First-principles data

amorphous Sb27Ge17Te50Se6
functional: r2SCAN+rVV10
remark: a learned potential made the glass
harmonic heat capacity (500 K): 0.217 J/(g K)
harmonic heat capacity (600 K): 0.218 J/(g K)

amorphous 40.1Ta2O5-39.4HfO2-14.6ZrO2-5.8Nb2O5 (mol%)
functional: r2SCAN+rVV10
remark: a learned potential made the glass; this method failed its lab check; its conductivities tend to be low
Allen-Feldman thermal conductivity (600 K): 0.850 W/(m K)

amorphous 67HfO2-20ZrO2-13SiO2 (mol%)
functional: r2SCAN+rVV10
remark: a learned potential made the glass
electronic dielectric constant: 4.18
static dielectric constant: 17.8

amorphous 44.6Al2O3-33.9Y2O3-21.4ZrO2 (mol%)
functional: r2SCAN+rVV10
remark: a learned potential made the glass; this method failed its lab check; its conductivities tend to be low
Allen-Feldman thermal conductivity (100 K): 0.470 W/(m K)
Allen-Feldman thermal conductivity (150 K): 0.678 W/(m K)
Allen-Feldman thermal conductivity (200 K): 0.829 W/(m K)
Allen-Feldman thermal conductivity (250 K): 0.937 W/(m K)
Allen-Feldman thermal conductivity (400 K): 1.11 W/(m K)
Allen-Feldman thermal conductivity (500 K): 1.17 W/(m K)